DFT results

1. CF₄ adsorbed on amorphous Al₂O₃ with 7.2 F per nm², 0.90 intact molecules per nm²: r2SCAN+rVV10 (remark: one small patch, and a learned potential made the glass; the surface is metastable, as it has a lower form) deformation energy of the surface 0.05 eV, deformation energy of the adsorbate 0.06 eV, interaction energy of the deformed adsorbate and surface -0.53 eV, nonlocal dispersion term of the adsorption energy -0.19 eV, zero-point energy change on adsorption 0.02 eV, highest harmonic wavenumber of the adsorbate 1310 cm-1
2. Sn(NEtMe)4 adsorbed on α-cristobalite SiO2(101) with 4.9 single silanols per nm², coverage 0.61 per nm², intact: r2SCAN+rVV10 deformation energy of the surface 0.38 eV, deformation energy of the adsorbate 0.33 eV, interaction energy of the deformed adsorbate and surface -2.21 eV, nonlocal dispersion term of the adsorption energy -0.70 eV
3. NF₃ adsorbate on a fluorinated m-HfO₂(-111) slab, 18.3 F atoms/nm², 0.76 intact molecules per nm²: r2SCAN+rVV10 (remark: the surface is metastable, as it has a lower form) deformation energy of the surface 0.03 eV, deformation energy of the adsorbate 0.01 eV, interaction energy of the deformed adsorbate and surface -0.38 eV, nonlocal dispersion term of the adsorption energy -0.22 eV, zero-point energy change on adsorption 0.03 eV, highest harmonic wavenumber of the adsorbate 1068 cm-1